First-principles data

Q: What does r2SCAN+rVV10 give for a free-standing (001) film of 7 cation layers cut from brookite (Pbca) TiO2 (indexed on a 9.2 × 5.4 × 5.1 Å cell, bare) (remark: not checked against measurements)?
A: The spacing between cation layers 1 and 2 (counted from the surface, mean of both faces) is 2.797 Å, the spacing between cation layers 2 and 3 (counted from the surface, mean of both faces) is 2.555 Å and the spacing between cation layers 3 and 4 (counted from the surface, mean of both faces) is 2.557 Å.

Task: estimate the HISS + transition-state theory with r2SCAN prefactors result for an O vacancy holding one H in amorphous In-Ga oxide (In:Ga = 3:1) (mean over sites) (remark: a learned potential made the glass; not checked against measurements; in r2SCAN it would probably ionise first at some sites).
Answer: log10 of the lowest-barrier hop's rate per second (charge +1, from H on metal to a hydroxyl, at 100 °C) -5.1, log10 of the lowest-barrier hop's rate per second (charge +1, from H on metal to a hydroxyl, at 250 °C) 0.1 and log10 of the lowest-barrier hop's rate per second (charge +1, from H on metal to a hydroxyl, at 400 °C) 3.1

Task: estimate the PBEsol on r2SCAN geometries result for an extra Ru atom in FSG dielectric (SiOF) (7% F) (charge +1, mean over cells) (remark: not checked against measurements; the glass is a bond-switching model).
Answer: barrier to migrate 10 Å from its lowest site 0.61 eV

Task: estimate the LAK on r2SCAN geometries result for a Ga atom (bonded to 5 O; 3.51 Å from the defect) at an O vacancy holding one H (charge +1; as H on metal; the missing O was bonded to 1 In and 2 Ga; nearest metals Ga at 1.8 Å, In at 1.9 Å, Ga at 2.2 Å, Ga at 3.6 Å and Ga at 3.7 Å) in amorphous mixed oxide of indium, gallium and zinc in the atomic proportions 1:2:1 (remark: such values missed their lab check; a learned potential made the glass; includes a lasting rearrangement of the glass).
Answer: quadrupole coupling C_Q of ⁷¹Ga -29.3 MHz